Computed values

One CO molecule in low-density amorphous form of SiO2 (most stable location in one simulation box, center-to-nearest-atom distance in undisturbed glass: 3.31 Å, shortest contact: C···O 3.21 Å) was studied in rev-vdW-DF2 on r2SCAN+rVV10 geometries (remark: not checked against measurements; the glass is a bond-switching model), where its gas insertion energy E_ins (w.r.t. the free gas, negative for binding) equals -0.30 eV.

Co on N's site in Nb4N3 in I4/mmm (the lowest of the inequivalent sites) was studied in PBEsol on r2SCAN geometries (remark: not checked against measurements), where its Co impurity formation energy, referenced to bulk Co and N2 equals 5.18 eV.

an extra Zn atom in H-free amorphous silicon oxycarbide with 9% C (in the 0 charge state, mean over the most stable site of each cell) was studied in DD-PBE0 on r2SCAN geometries (remark: not checked against measurements; the glass is a bond-switching model), where its solution energy referenced to the isolated Zn atom equals -0.32 eV.

Within r2SCAN on r2SCAN+rVV10 geometries, one N2 molecule in hydrogenated amorphous silicon, with 10% H (modelled as H12Si108) (at one cell's lowest site, centred 2.48 Å from the nearest atom of the undisturbed glass, closest contact N to H 2.52 Å) (remark: not checked against measurements; a learned potential made the glass; for the intact gas, which may also react with the glass) is found to have a gas insertion energy E_ins (w.r.t. the free gas, negative for binding) of 0.10 eV.